Calculations on an H atom (neighbours Zn at 1.82 Å (which has 3 O), In at 2.05 Å (5 O); nearest O at 2.47 and 2.51 Å) at an O vacancy with one H 2.5 Å away (charge -1; as H on metal; the missing O was bonded to 2 In, 1 Ga and 1 Zn; the metals nearest to the vacant site are In at 1.6 Å, Ga at 1.7 Å, Zn at 2.3 Å, In at 2.6 Å and In at 3.5 Å) in amorphous In-Ga-Zn-O (In:Ga:Zn = 2:3:1) with DFT-r2SCAN (remark: such values missed their lab check, which had only other elements; a learned potential made the glass; metals trap two of the electrons, and in HSE06 such forms are almost never as stable as charge +1) yield a ²H C_Q of 0.033 MHz and a quadrupolar asymmetry of 0.54.
Calculations on an H atom (of a hydroxyl; nearest O at 0.987 and 1.84 Å; its O has Zn at 1.97 Å (which has 4 O), Zn at 2.04 Å (4 O), Zn at 2.12 Å (5 O)) at interstitial H (charge +1; as a hydroxyl; nearest metals Zn at 2.4 Å, Zn at 2.4 Å, Zn at 2.5 Å, Zn at 2.5 Å and Zn at 2.7 Å) in non-crystalline Ga-Zn oxide of metal composition Ga:Zn = 1:5 with LAK on r²SCAN geometries (remark: such values missed their lab check, which had only other elements; a learned potential made the glass) yield a ²H C_Q of 0.226 MHz and a quadrupolar asymmetry of 0.05.
Calculations on an H atom (of a hydroxyl; nearest O at 0.967 and 2.15 Å; its O has Ga at 1.91 Å (which has 4 O), Ga at 2.12 Å (5 O)) at interstitial H (charge -1; as a hydroxyl; nearest metals Ga at 2.6 Å, Ga at 2.7 Å, In at 2.9 Å, Ga at 3.0 Å and Ga at 3.4 Å) in a-InGaZnO$_4$ with LAK on r²SCAN geometries (remark: such values missed their lab check, which had only other elements; a learned potential made the glass; metals trap two of the electrons, and in HSE06 such forms are almost never as stable as charge +1; includes a lasting rearrangement of the glass) yield a ²H C_Q of 0.293 MHz and a quadrupolar asymmetry of 0.05.
With LAK on r²SCAN geometries, we obtain for an H atom (of a hydroxyl; nearest O at 1.053 and 1.44 Å; its O has Ga at 1.85 Å (which has 4 O), Ga at 1.87 Å (4 O)) at interstitial H (charge +1; as a hydroxyl; nearest metals Ga at 2.2 Å, Ga at 2.4 Å, Ga at 2.6 Å, Ga at 3.1 Å and Zn at 3.3 Å) in non-crystalline Ga-Zn oxide of metal composition Ga:Zn = 2:1 (remark: such values missed their lab check, which had only other elements; a learned potential made the glass) a ²H C_Q of 0.102 MHz and a quadrupolar asymmetry of 0.21.